{"formula": "V_O+F near the interface of the HfO2/SiO2/Si(001) stack", "case": "0.1 Å into the amorphous SiO2 from interface 1, the upper (001) face of Si against SiO2", "xc": "r²SCAN", "remark": "one site in one model; not checked against measurements", "binding energy (positive if bound) relative to interstitial F 6.5 Å into the Si (Fermi level at the VBM of Si) [eV]": 1.39, "binding energy (positive if bound) relative to interstitial F 6.5 Å into the Si (Fermi level at mid-gap of Si) [eV]": 1.39, "binding energy (positive if bound) relative to interstitial F 6.5 Å into the Si (Fermi level at the CBM of Si) [eV]": 1.42}